DFT results

WC gives CaPdP (P6₃/mmc, #194) a density of states within about 0.2 eV of the Fermi level of 0.614 states/eV per atom. r2SCAN meta-GGA predicts that Y₂NiCu (P2₁/m, #11) has a density of states within about 0.2 eV of the Fermi level of 0.645 states/eV per atom. DFT-LDA predicts that Hg2Ge2Sb3P (C2) has a density of states within about 0.2 eV of the Fermi level of 0.067 states/eV per atom. HSE06 hybrid DFT predicts that Sc₂SnSb (Cmcm, #63) has a density of states within about 0.2 eV of the Fermi level of 0.286 states/eV per atom, a shear modulus (Hill average) of 37.62 GPa, a Young's modulus (Hill average) of 96.30 GPa, a Poisson's ratio (Hill average) of 0.280, a longitudinal speed of sound in a polycrystal of 4.689 km/s and a transverse speed of sound in a polycrystal of 2.592 km/s.